When the point defect Na$_\text{Al}$ in wurtzite aluminum nitride (charge -1, spin 1/2, about Cs symmetry, nucleus: Al with 4 N at 1.87 to 1.88 Å, 1.88 Å from the atom with the most spin, mean of 2 alike) is calculated with r2SCAN on HSE06 geometries (remark: the isotropic part lacks core polarization), the ²⁷Al isotropic hyperfine coupling constant is -27.4 MHz and the ²⁷Al anisotropic hyperfine constant b (A∥ = a + 2b) is 0.71 MHz.